Computed values

formula  space group  case  theory  remark  result  measured
F2STh  Pmmn  -  DFT (LDA)  -  computed smallest direct gap 2.466 eV  -
YPdIn intermetallic  P-62m  -  LDA (VWN)  -  density of states within about 0.2 eV of the Fermi level 0.700 states/eV per atom  -
silver aluminum telluride (AgAlTe2)  I-42d  +1.6% axial strain in the [110] direction  HLE16  -  computed smallest direct gap 1.871 eV  unstrained AgAlTe2 (chalcopyrite, I-42d): band gap = 2.2 eV
GeSiC2  P-6m2  at 6 GPa  r2SCANh  -  computed band gap 1.85 eV  -
niobium nickel silicide (Nb2NiSi2)  Immm  -  SCAN  -  density of states within about 0.2 eV of the Fermi level 0.262 states/eV per atom  -
ordered Cd0.8Hg0.2Se  I-4  -  DFT-r2SCAN  -  electron effective mass 0.07 m_e  -
Mo2Cr3Fe intermetallic  R-3m  -  MS-B86bl  -  volume 12.5 Å³/atom  -
Be2HgS2Se  R3m  -  DFT-HSE06  -  formation energy -0.66 eV/atom  -
rhombohedral boron monosulfide  -  -  HSE06+BSE  -  binding energy of the lowest direct exciton 0.328 eV; energy of the lowest bright exciton 3.798 eV; refractive index at 589 nm with excitons 2.660  -
Pb2Sb2O4IBr  Pm  -  DFT-PBEsol  doubtful  electron effective mass 0.83 m_e  -
Hf4RhIn intermetallic  P4/mmm  -  DFT-HSE06  -  formation energy -0.48 eV/atom  -
Br2ClCs3I3K3  Cm  -  PET-OMAD-S (machine-learned potential)  -  bulk modulus 12 GPa  -
ordered Ta0.25Nb0.75VAl  Pmm2  -  BEEF-vdW  -  volume 15.7 Å³/atom  -
Al3NiPd2Rh3Zn3  Imm2  -  DFT-PBEsol  -  mean distance from Ni to its 8 nearest neighbours 2.525 Å  -
LaCuO2  P63/mmc  -  DFT-r2SCAN  -  electron effective mass 0.86 m_e  -
B2 CoGa  -  -1% axial strain in the [001] direction  DFT-PBEsol  -  lowest optical phonon at the zone centre (negative if imaginary) 242.7 cm⁻¹  -